DFT results

Calculations on Na2NiCuAs2 [P-6m2] with GGA-PBEsol yield a formation enthalpy of -0.18 eV per atom.
With MACE-MPA-0 (machine-learned potential), we obtain for the Pt-Pd-Cu compound PtPd$_2$Cu$_9$ [I4/mmm] (ordered I4/mmm structure with 67% unlike-atom pairs) a formation enthalpy of -0.12 eV per atom.
Calculations on magnesium platinum gallium germanide (Mg$_3$PtGa$_3$Ge$_2$) [P$\bar{6}$2m] with LDA (remark: doubtful: it includes the strain energy of another functional's geometry) yield a formation enthalpy of -0.39 eV per atom.
Calculations on SnGe4Se4Te [R3m] with LDA (remark: doubtful: it includes the strain energy of another functional's geometry) yield a formation enthalpy of -0.26 eV per atom.
Calculations on NbZrSe$_2$Te$_2$ [C2/m] with r2SCAN+D3(BJ) yield a formation enthalpy of -0.99 eV per atom.
With PET-MAD-S 1.6 (machine-learned potential), we obtain for the Au-Cu-In-Pb compound AuCuIn$_2$Pb$_4$ [P3m1] a formation enthalpy of 0.03 eV per atom.
Calculations on cesium silver gold bromide (Cs$_8$AgAuBr$_6$) [Immm] with r²SCAN yield a formation enthalpy of -1.60 eV per atom.
With WC, we obtain for tantalum cobalt palladium germanide (Ta$_3$CoPd$_2$Ge$_3$) [Amm2] (remark: doubtful: it includes the strain energy of another functional's geometry) a formation enthalpy of -0.39 eV per atom.
Calculations on mercury rhodium silicide (HgRhSi$_2$) [P4/nmm] with LDA (remark: doubtful: it includes the strain energy of another functional's geometry) yield a formation enthalpy of -0.20 eV per atom.
With GGA-PBEsol, we obtain for La$_2$Ni$_4$GeSb$_3$ [P$\bar{4}$m2] a formation enthalpy of -0.75 eV per atom.
Calculations on KVHFI$_2$ [Pmmm] with optB88-vdW (remark: doubtful: it includes the strain energy of another functional's geometry) yield a formation enthalpy of -1.42 eV per atom.
With HSE, we obtain for Rb2Li4UO6 [P-3m1] a formation enthalpy of -2.21 eV per atom.
Calculations on niobium tungsten rhenium telluride (NbWRe$_2$Te$_8$) [Pmm2] with rev-vdW-DF2 yield a formation enthalpy of -0.06 eV per atom.
With GGA-PBEsol, we obtain for nickel ruthenium fluoride (NiRuF$_6$) [P312] a formation enthalpy of -1.67 eV per atom.
With WC, we obtain for copper gallium titanium sulfide (CuGaTi$_2$S$_6$) [R3] (remark: doubtful: it includes the strain energy of another functional's geometry) a formation enthalpy of -0.95 eV per atom.
With PET-OMat-S (machine-learned potential), we obtain for the Ta-V compound Ta$_8$V [I4/mmm] a formation enthalpy of 0.02 eV per atom.